Computed values

Compound; System; Functional; Remark; Result
In on Ru's site in amorphous Ru72B28; mean over sites; PBEsol on r²SCAN geometries; "the same calculation in r2SCAN missed its lab check; a learned potential made the glass; some hops differ from the host atom's; only 1 site gave a value; sites were chosen for an easy hop of the host's atom"; ΔQ relative to Ru self-diffusion (ΔEm − Eb, vacancy mechanism, Eb > 0 for attraction) -1.61 eV
a-InGaZnO4 at a low density of 5.24 g/cm³; "O atom (bonded to 2 Ga and 1 Zn; 3.86 Å from the defect) at an O vacancy (charge 0; the missing O was bonded to 2 Ga and 1 Zn; nearest metals Ga at 1.3 Å, Ga at 1.5 Å, Zn at 3.1 Å, Ga at 3.9 Å and In at 3.9 Å)"; LAK on r²SCAN geometries; "such values missed their lab check; a learned potential made the glass"; C_Q (e²qQ/h) of ¹⁷O 4.95 MHz